First-principles data

Nb2Mo3 (P4/mmm, tetragonal) by r2SCAN meta-GGA => 400–700 nm absorption cross section per volume of a sphere in water in the small-particle limit 11 μm²/μm³, 700–1350 nm absorption cross section per volume of a sphere in water in the small-particle limit 3.8 μm²/μm³
BaZnMnSe3 (Cmcm, orthorhombic) by r2SCAN+rVV10 shifted to the HSE06 gap => n∞ 2.50, ε∞ 6.24, real refractive index (589 nm) 2.65, long-wavelength refractive-index anisotropy 0.058, 589 nm birefringence 0.074, photon energy at which the direct absorption coefficient reaches 1 μm⁻¹ 3.02 eV
SrMn2S4 (Fdd2, orthorhombic) by r2SCAN meta-GGA => electron effective mass mn* (density of states) 0.61 m_0, effective density of states in the conduction band at 300 K 1.2e+19 per cm³, gap to the next-higher conduction band in the same spin channel 0.32 eV, effective mass (holes) 1.5 m_0, effective hole mass for density of states calculations 1.7 m_0, valence-band effective DOS at 300 K 5.5e+19 per cm³
Ta6FeIn (Pm-3, cubic) by r2SCAN meta-GGA => bulk elastic modulus 185 GPa
BiMn2PaO8 (I-4m2, tetragonal) by r2SCAN+U => magnetization M 0.00 Bohr magnetons per atom
As10Te3 (R-3m, rhombohedral) by r2SCAN+rVV10 => occupation n_5p per Te atom 4.0, Te 5p-band center vs. EF (occupied states) -3.50 eV
TiVO4 (C2/m, monoclinic) by r2SCAN+U => shear modulus μ 62.8 GPa, Young's modulus 169 GPa, Poisson ratio 0.34, mass density 3.84 g/cc, bulk modulus B 177 GPa, universal anisotropy 0.50
K2Mn3Cl8 (R-3m) by r2SCAN+U+rVV10 => valence-band effective DOS at 300 K 9.8e+19 per cm³, separation of the two highest valence bands in the VBM spin channel 0.06 eV, absolute VBM↑–VBM↓ separation 1.07 eV
C6H8KN5O2 (C2/c, monoclinic) by r2SCAN+rVV10 => occupation n_3p per K atom 6.0, mean energy of the filled potassium 3p states measured from the valence band edge -10.87 eV, occupation n_2p per C atom 2.8, mean energy of the filled carbon 2p states measured from the valence band edge -4.43 eV, occupation n_2p per O atom 5.1, mean energy of the filled oxygen 2p states measured from the valence band edge -2.89 eV
WIr2Zn2 (Cmmm, orthorhombic) by r2SCAN meta-GGA => intensity reflection coefficient at 450 nm 60 %, intensity reflection coefficient at 550 nm 57 %, intensity reflection coefficient at 633 nm 58 %, intensity reflection coefficient at 650 nm 58 %
ScNi5Al2 (I4/mmm) by r2SCAN meta-GGA => occupation n_3d per Sc atom 2.0, Sc 3d-band center vs. EF (occupied states) -2.46 eV, occupation n_3d per Ni atom 8.9, Ni 3d-band center vs. EF (occupied states) -2.02 eV, occupation n_3p per Al atom 2.5, Al 3p-band center vs. EF (occupied states) -4.45 eV
Sc3NiAl3Ge2 (P-62m) by r2SCAN meta-GGA => occupation n_4s per Ge atom 1.3, Ge 4s-band center vs. EF (occupied states) -9.46 eV, occupation n_4p per Ge atom 3.2, Ge 4p-band center vs. EF (occupied states) -3.42 eV
PtRhF6 (C2, monoclinic) by HSE06 hybrid DFT => calculated electronic band gap 2.20 eV
ZrTaCr4 (F-43m, cubic) by r2SCAN meta-GGA => unscreened plasma frequency 4.45 eV, root-mean-square Fermi velocity 4.50 ×10⁵ m/s, λ × ρ0 11.5 ×10⁻¹⁶ Ω m²
La2Cu2In3 (C2/m, monoclinic) by r2SCAN meta-GGA => intensity reflection coefficient at 450 nm 54 %, intensity reflection coefficient at 550 nm 58 %, intensity reflection coefficient at 633 nm 60 %, intensity reflection coefficient at 650 nm 60 %
Cr2O(PO4) (C2/c, monoclinic) by r2SCAN+U => elastic stiffness constant C46 -8.7 GPa